crystal; case; method; remark; ΔEa,app (covered − clean), with gas-phase reference states [eV]
elementary step *CH3CH(CH3)OH → *CH3C(CH3)OH + *H on Ir(111) in the presence of 1.9 adsorbed MeCp per nm²; in-plane cell area 1.61 nm²; optB88-vdW//rev-vdW-DF2; "the same calculation in rev-vdW-DF2 missed its lab check on clean surfaces' barriers; it binds differently on the clean surface; the clean surface's cell may differ in width"; 0.08
reaction Ti(N(CH3)2)2Cl2* → Ti(CH3NCH2)(N(CH3)2)Cl2* + H* on Al-terminated Al3Ti(110) precovered with 5.0 C2H5 per nm²; in-plane cell area 1.4 nm²; r²SCAN+rVV10//rev-vdW-DF2; "the same calculation in rev-vdW-DF2 missed its lab check on clean surfaces' barriers; the barrier may be too high, as the path starts above the reactants' lowest state; the program warned about an electronic state; the layer rearranges into a higher form than its reference, and a lower one may exist; it binds differently on the clean surface"; 2.19
oxygen-assisted abstraction Ru(CH2CHCHCH2)(CO)3* + O* → Ru(CH2CHCHCH)(CO)3* + OH* on Ru(0001) precovered with 10.1 O per nm²; in-plane cell area 1.59 nm²; optB88-vdW//rev-vdW-DF2; "the same calculation in rev-vdW-DF2 missed its lab check on clean surfaces' barriers; the clean surface's cell may differ in width; it binds differently on the clean surface"; 2.40
the reaction Ni(dmap)* → Ni* + dmap* on Ni/Si-terminated NiSi(111) precovered with 10.4 O per nm²; 1.16 nm² cell, dmap: 1-dimethylamino-2-propoxide; optB88-vdW//rev-vdW-DF2; "the same calculation in rev-vdW-DF2 missed its lab check on clean surfaces' barriers; the layer has a lower arrangement that the search missed; the surface itself rearranges; the layer rearranges into a lower form than its reference; the search may have missed a lower arrangement of the layer; may include a further rebuilding of the surface; the clean surface was searched harder than the layer; only an estimate, as no saddle converged"; -0.69